Calculated properties

| Formula | System | Method | Remark | Initial-state chemical shift of the Ga 1s binding energy from its mean in the defect-free film [eV] | Defect-induced initial-state shift in the Ga 1s binding energy of the same atom [eV] |
|---|---|---|---|---|---|
| a-Ga-Zn-O (cation ratio Ga:Zn = 1:2) | Ga atom (bonded to 5 O; 3.75 Å from the defect) at an O vacancy (charge 0; the missing O was bonded to 4 Zn; nearest metals Zn at 1.4 Å, Zn at 1.4 Å, Zn at 1.7 Å, Zn at 3.1 Å and Zn at 3.4 Å) | r²SCAN | not checked against measurements; a learned potential made the glass; with the core hole its sign may differ | 0.08 | -0.10 |